Calculated properties

An O atom (bonded to 1 In, 1 Ga and 1 Zn; 2.62 Å from the defect) at an O vacancy (charge 0; the missing O was bonded to 1 In, 1 Ga and 1 Zn; nearest metals In at 1.5 Å, Zn at 1.7 Å, Ga at 2.7 Å, Zn at 2.9 Å and Zn at 3.5 Å) in low-density amorphous InGaZnO4 (4.75 g/cm³) was studied in r²SCAN (remark: not checked against measurements; a learned potential made the glass; includes a lasting rearrangement of the glass; with the core hole its sign may differ), where its O 1s binding energy shift without final-state effects, relative to the O average in the defect-free film equals 0.01 eV and its initial-state O 1s core-level shift (CLS) from the same atom's binding energy in the pristine structure equals -0.24 eV.